1. bare Si(100) slab with p(2×2) dimer buckling, Si atom (in C3H10NSi; bonded to N and 3 C) of reacted SiMe3(NHSiMe3) (split into C3H9Si (on Si) and C3H10NSi (on Si)), θ = 0.85 nm⁻²: r2SCAN on r2SCAN+rVV10 geometries (remark: other products may be lower) Bader charge of Si (ground state) 2.87 e, Bader charge of Si (with the core hole, counting its charge) 2.12 e, adsorbate's gain of Bader electrons with the core hole (which overstates the charge transfer) 0.17
2. OH-terminated amorphous SiO2 (4.1 OH nm⁻²), Si atom (in H8NSi3; bonded to 2 H and N, and to O of the surface) of the adsorbed product of the step O-H* + SiH3(NSi2H6) → O-SiH2(NSi2H6)* + H2, θ = 0.69 nm⁻²: r2SCAN on r2SCAN+rVV10 geometries (remark: one small patch, and a learned potential made the glass; the surface is metastable, as it has a lower form; the product may have lower forms) Bader charge of Si (ground state) 2.91 e, Bader charge of Si (with the core hole, counting its charge) 2.54 e, adsorbate's gain of Bader electrons with the core hole (which overstates the charge transfer) 0.21
3. 4H-silicon carbide (No. 186), F on the C site paired with a vacancy on the C sublattice, 4H host, defect of charge -1 at the C site having 4 Si atoms 1.89 Å away: r²SCAN Bader charge of Si (one atom 1.0 Å from the defect's centre) 1.22 e, Bader charge of C (mean over 2 atoms 2.3 Å from the defect's centre) -2.55 e, Bader charge of Si (one atom 2.5 Å from the defect's centre) 2.11 e, Bader charge of Si (mean over 2 atoms 2.6 Å from the defect's centre, the lower in value of 2 sorts there) 1.81 e, Bader charge of Si (one atom 2.6 Å from the defect's centre, the higher in value of 2 sorts there) 2.05 e, Bader charge of C (one atom 3.1 Å from the defect's centre) -2.77 e
4. clean NiSi(010) surface (indexed in Pnma with b as the shortest axis), surface Si atom (bonded to 4 Ni and Si, and to O of the adsorbate; level with the adsorbate-free surface's top heavy atom) beside intact adsorbed W(CO)6, θ = 0.89 nm⁻²: r2SCAN on r2SCAN+rVV10 geometries (remark: the thin slab distorts; the surface is metastable, as it has a lower form; a bond of the surface opens) Bader charge of Si (ground state) 1.06 e, Bader charge of Si (with the core hole, counting its charge) 0.33 e
5. β-silicon nitride, Se on the N site, charge +1, on the N site with 3 Si at 1.73 to 1.74 Å, atom: Si with 4 N at 1.68 to 2.13 Å and 1 Se at 2.31 Å, 2.3 Å from the defect: r²SCAN Bader charge of Si (ground state) 3.01 e, change in the Bader charge of Si (from the perfect crystal) -0.07 e
6. OH-terminated m-HfO2(-111) (terminal OH: 2.3 nm⁻², bridging OH: 2.3 nm⁻²), Si atom (in C3H9Si; bonded to 3 C, and to O of the surface) of reacted SiMe3Cl (split into C3H9Si (on O) and Cl (on Hf)), θ = 0.76 nm⁻²: r2SCAN on r2SCAN+rVV10 geometries (remark: other products may be lower) Bader charge of Si (ground state) 2.88 e, Bader charge of Si (with the core hole, counting its charge) 2.13 e, adsorbate's gain of Bader electrons with the core hole (which overstates the charge transfer) 0.23
7. bare CoSi2(111), ending in a Si-Co-Si trilayer, surface Si atom (bonded to H, 3 Co and 3 Si; 0.1 Å below the adsorbate-free surface's top heavy atom) beside reacted SiH2(NHtBu)2 (split into C8H21N2Si (on Co and Si) and H (on Co and Si)), coverage 0.91 per nm²: r2SCAN on r2SCAN+rVV10 geometries (remark: other products may be lower) Bader charge of Si (ground state) 0.91 e, Bader charge of Si (with the core hole, counting its charge) -0.23 e
8. cubic gallium antimonide (No. 216), Si substituting for Sb at the (110) antiphase boundary, charge state -1: r2SCAN (VASP) Bader charge of Si (on the site nearest the fault plane) -0.1 e, shortest Si-Ga distance (on the site nearest the fault plane) 2.436 Å, displacement of Si off its site (on the site nearest the fault plane) 0.03 Å, Bader charge of Si (far from the fault) -0.1 e, shortest Si-Ga distance (far from the fault) 2.429 Å, displacement of Si off its site (far from the fault) 0.01 Å